Computed values

According to HSE06-D3(BJ)//r2SCAN+rVV10, the reaction AsH3(g) + Cl* → AsH2* + HCl(g) (exchange with a surface group; the two bonds swap partners) at a surface Si atom on Cl-covered Si(111) (1.15 nm² cell) (remark: its k-points omit Γ, so the gap may be too wide) has an E_LUMO of the reacted slab vs. vacuum (any gas-phase product removed) of -4.52 eV.
According to HSE06-D3(BJ)//r2SCAN+rVV10, the reaction O-SiH2I* + NH2 → O-SiHI* + NH3 (hydrogen abstraction by a radical; following O-H* + SiH2I2 → O-SiH2I* + HI; the grafted Si is bonded to one O of the surface) on (101) surface of α-cristobalite SiO2 with 4.9 Q³ silanols per nm² (1.63 nm² cell) has an E_LUMO of the reacted slab vs. vacuum (any gas-phase product removed) of -3.35 eV.